With rev-vdW-DF2, we obtain for YVO4 (space group I41/amd) a heat of formation of -3.21 eV atom⁻¹.

With DFT (PBEsol), we obtain for orthorhombic FeHoO₃ (remark: of the electrons alone, at long wavelengths) an optical index n of 3.96 and a birefringence Δn of 0.401. Experimentally, it has a size of the birefringence of 0.042 (orthorhombic perovskite, at 633 nm).